[rev-vdW-DF2//r2SCAN+rVV10] methylated amorphous SiO2 (a model of SiOCH), with 2.8 Si-CH3 and 1.4 OH per nm², reaction OH* + OctSH → C8H17S* + H2O (OctSH = 1-octanethiol), 2.90 nm² cell (remark: r2SCAN+rVV10 missed its lab check on barriers; one patch of a glass that a learned potential made; the slab may have a lower form): surface reaction barrier starting from the adsorbed state = 1.52 eV, TS energy relative to separated reactants = 0.68 eV
[rev-vdW-DF2//r2SCAN+rVV10] otherwise H-covered Si(001)-2×1 with rebonded SB steps, reaction Si3H8(g) → Si2H5* + SiH3* (dissociative adsorption) at two neighbouring rebonded atoms at a step's foot (bare Si and bare Si), 4.73 nm² cell (remark: r2SCAN+rVV10 missed its lab check on barriers; a barrierless path may exist): barrier height referenced to the adsorbed state = 0.08 eV, transition state energy with respect to the isolated reactants = -0.51 eV, barrier for the reverse reaction = 2.32 eV, ΔE‡_overall, largest rise from any state to a subsequent one = 0.08 eV
[r2SCAN+rVV10] Si0.5Ge0.5(100)-(2×1) with one H per dimer atom, etch step (*Ge)GeF3 + HF(g) + H2O(g) → *GeH + GeF4(g) + H2O(g) (HF breaking the last Ge-Ge back bond, with H2O as the proton's relay; once the site has reacted with 2 HF), 1.22 nm² surface cell (remark: this method missed its lab check on barriers; one random arrangement of the alloy): E(TS) − E(adsorbed state) = 1.97 eV, TS energy relative to separated reactants = 0.95 eV, reverse barrier from the adsorbed products = 0.85 eV
[RPBE//r2SCAN+rVV10] bare W(110), reaction H2O → OH* + H* (dissociative adsorption), 1.13 nm² cell (remark: r2SCAN+rVV10 missed its lab check on barriers): barrier height referenced to the adsorbed state = 0.62 eV, transition state energy with respect to the isolated reactants = 0.30 eV, barrier for the reverse reaction = 1.59 eV
[r2SCAN+rVV10] clean RuAl(110), etch step ClF3(g) → Cl (on 1 Al and 2 Ru) + F (on 1 Al and 2 Ru) + F (on 1 Ru) + F (on 2 Al) (ClF3 breaking its Cl-F bond), 1.00 nm² surface cell (remark: not checked against measurements; no saddle was found; r2SCAN+rVV10's magnetism here may be an artefact): Ea from the initial state of the path = 0.00 eV
[ωB97M-V//r2SCAN+rVV10] amorphous Si3N4 with 4.3 NH2 and 4.3 NH per nm², reaction N-H* + SiH2(NEt2)2 → N-SiH(NEt2)2* + H2 (SiH2(NEt2)2 = bis(diethylamino)silane), 2.33 nm² cell (remark: r2SCAN+rVV10 missed its lab check on barriers; its edge-sharing tetrahedra may be unusually reactive; one patch of a glass that a learned potential made; the slab has a lower form): surface reaction barrier starting from the adsorbed state = 1.65 eV, TS energy relative to separated reactants = 0.64 eV
[r2SCAN+rVV10] clean TiN(100), reaction [C4H9S]* + Ru(tmm)(CO)3 → [C4H9S]Ru(tmm)(CO)2* + CO (Ru(tmm)(CO)3 = tricarbonyl(trimethylenemethane)ruthenium) at a full inhibitor layer of butanethiol (bound by BuSH → C4H9S* + ½ H2; 5.6 per nm²), 1.78 nm² supercell (remark: not checked against measurements; from a constrained structure, not a true saddle; its electronic state is in doubt; the reference layer relaxed to a lower form): surface reaction barrier starting from the adsorbed state = 5.07 eV
[ωB97M-V//r2SCAN+rVV10] H-covered 4H-SiC(000-1) surface with steps one bilayer high, reaction SiCl2(g) + H* → SiHCl2* (insertion in a surface bond) at a surface Si atom at a step's edge, 2.62 nm² surface cell (remark: not checked against measurements): barrier height referenced to the adsorbed state = 1.07 eV, transition state energy with respect to the isolated reactants = 0.42 eV, barrier for the reverse reaction = 1.92 eV
[rev-vdW-DF2//r2SCAN+rVV10] clean Ru(0001) surface, reaction BuCN → C5H8N* + H* (by C-H scission; BuCN = pentanenitrile), 1.01 nm² supercell (remark: r2SCAN+rVV10 missed its lab check on barriers): surface reaction barrier starting from the adsorbed state = 0.74 eV, TS energy relative to separated reactants = -1.41 eV
[optB88-vdW//r2SCAN+rVV10] amorphous Al2O3 with 7.2 OH/nm², reaction InMe3 → InMe2* + Me* (InMe3 = trimethylindium), 1.11 nm² supercell (remark: r2SCAN+rVV10 missed its lab check on barriers; includes a surface proton's move; one patch of a glass that a learned potential made; the slab has a lower form): surface reaction barrier starting from the adsorbed state = 0.36 eV
[ωB97M-V//r2SCAN+rVV10] SH,H-co-terminated Ge(100)-(2×1), one SH and one H per dimer, with same-side placement of every SH in the row, etch step (*Ge)2(*GeH)Ge(SH) + HF(g) + HF(g) → (*Ge)2(*GeH)GeF + HF(g) + H2S(g) (HF replacing SH, with a second HF as the proton's relay), at a site where one Ge atom starts bonded to S at 2.26, Ge at 2.45, Ge at 2.46, Ge at 2.50 Å, 1.28 nm² cell (remark: r2SCAN+rVV10 missed its lab check on barriers): E(TS) − E(adsorbed state) = 0.93 eV, TS energy relative to separated reactants = 0.18 eV, reverse barrier from the adsorbed products = 0.76 eV, largest cumulative energy rise from any state to a later one on the reaction and desorption pathway = 0.93 eV